Calculated properties

Ca2Cu3AlGe4 in P-4m2 / optB88-vdW / calculated bandgap energy 0.0 eV
Ba3MgTa2O9 in P-3m1 / mBJ (remark: doubtful) / hole eff. mass (directional harmonic avg.) 1.511 m_e
trigonal intermetallic NbWMn4 in No. 164, +1% biaxial strain in the (0001) plane / r2SCAN / average volume per atom 13 Å3/atom
rhombohedral iron nickel boride Fe2NiB3 in No. 155 / LDA / mean density of states in a window of roughly ±0.2 eV centred on EF 0.694 states/eV per atom
cubic intermetallic IrAl2 in No. 225 / PBEsol / average volume per atom 17 Å3/atom
rhombohedral BeZn3TeS3 in No. 160 / r2SCAN0 / calculated bandgap energy 3.4 eV
tetragonal intermetallic Mo2RhNi in No. 123 / HSE06 / calculated bandgap energy 0.0 eV
Mn2Co3Si in Cmmm, +3% biaxial strain in the (001) plane / PBEsol / mean density of states in a window of roughly ±0.4 eV centred on EF 0.650 states/eV per atom / spin polarization ratio near the Fermi energy 60.19 % / largest local magnetic moment (spin contribution) 2.942 μ_B / strain energy 18.90 meV per atom / half-trace of the in-plane stress tensor (compression negative) 9.018 GPa
monoclinic C16H6Cl2N4 in No. 14 / HSE06+D3(BJ) / effective mass of electrons 2.65 m_e
monoclinic zirconium molybdenum telluride Zr2MoTe6 in No. 12 / rev-vdW-DF2 / density 6.947 g cm⁻³ / ⟨dNN⟩ 2.829 Å / unit-cell parameter a 15.00 Å / unit cell dimension b 3.764 Å / lattice parameter c 9.416 Å / lattice angle β of the conventional cell 110.1 degrees
monoclinic gallium aluminum phosphide Ga2AlP3 in No. 8, at 1 GPa / GLLB-SC (remark: doubtful) / effective mass of electrons 0.30 m_e
Li2ZnSiS2Te2 in C2 / r2SCAN / formation energy per atom -0.9 eV per atom
trigonal Ga2AlAs2Bi in No. 156 / r2SCAN / density 5.651 g cm⁻³ / ⟨dNN⟩ 2.519 Å / unit-cell parameter a 4.156 Å / lattice parameter c 20.64 Å / mean Bi-site bond distance (CN = 4) 2.665 Å
tetragonal intermetallic TaMn2Ga in No. 123 / LDA / element-resolved orbital moment for the most magnetic element 0.050 μ_B
tetragonal iron palladium arsenide FePdAs in No. 129 / r2SCAN-L / average volume per atom 14 Å3/atom
tetragonal vanadium telluride V5Te2 in No. 139 / vdW-DF3-opt1 / formation energy per atom -0.1 eV per atom
alpha-Mg2C3 / r2SCAN (remark: doubtful) / hole eff. mass (directional harmonic avg.) 1.247 m_e
orthorhombic intermetallic V3IrRh in No. 65 / PBEsol / mean density of states in a window of roughly ±0.4 eV centred on EF 1.004 states/eV per atom
tetragonal platinum zinc antimonide Pt6ZnSb in No. 123, +2.4% biaxial strain in the (001) plane / TM / calculated bandgap energy 0.0 eV
Co2AuAl4 in Imm2 / MACE-MPA-0 (machine-learned potential) (remark: doubtful: it relaxed to a cell whose proportions differ from the given one's by over 8%) / lowest ω_opt(Γ) (< 0 if imaginary) 63.41 cm-1
orthorhombic NbMo2Ge2Si4 in No. 42 / PET-OMAD-S (machine-learned potential) / lowest ω_opt(Γ) (< 0 if imaginary) 137.7 cm-1
L12 PtNi3 in Pm-3m, +1% biaxial strain in the (111) plane / PBEsol+DMFT / largest screened d-shell local moment in the paramagnetic phase 0.316 μ_B / largest instantaneous d-shell moment m_inst 1.055 μ_B / mass enhancement m*/m 1.979
orthorhombic potassium niobium oxide KNbO3 in No. 38, +3% shear strain between [001] and [100] / r2SCAN-L (remark: doubtful: the cells may differ in a second way, such as a distortion that only some of them made, so their differences needn't come from the stated change) / effective mass of electrons 0.59 m_e
Te2O3F2 in P-1 / PET-OMAD-S+D3(BJ) (machine-learned potential) / average volume per atom 13 Å3/atom
rhombohedral GeSn6C in No. 160, at 2 GPa / PBEsol / mean density of states in a window of roughly ±0.2 eV centred on EF 0.334 states/eV per atom
Ru3AlCo3 in R3m, -2.4% uniaxial strain along [0001] / PBEsol+DMFT (remark: not the ground state) / calculated bandgap energy 0.0 eV
hexagonal chromium nickel gallium carbide Cr4NiGaC2 in No. 187, -0.75% uniaxial strain along [11-20] / r2SCAN / reflectance R at λ = 589 nm 58.50 % / real part of the complex refractive index at 589 nm 3.353 / extinction coefficient κ (λ = 589 nm) 3.656 / real part of the complex refractive index at 193 nm 1.911 / extinction coefficient κ (λ = 193 nm) 2.918
layered LiCrO2 in R-3m, -1.6% uniaxial strain along [0001] / r2SCAN (remark: not the ground state) / total magnetic moment per atom 0.8 μB/atom
C7H11NO4 in P21 / r2SCAN+D3(BJ) / shortest N–X distance (X in the first shell) 1.333 Å / longest N–neighbour distance in the first coordination sphere 1.466 Å
InAl3BSb5 in R3m / PBEsol / average volume per atom 28 Å3/atom
tetragonal silver gold gallium selenide AgAuGa2Se4 in No. 82, +2.25% uniaxial strain along [100] / r2SCANh / calculated min. direct gap 0.753 eV
tetragonal Cs2SnCl4I2 in No. 139 / r2SCAN / hole eff. mass (directional harmonic avg.) 1.210 m_e / median of the optical transition energies 8.187 eV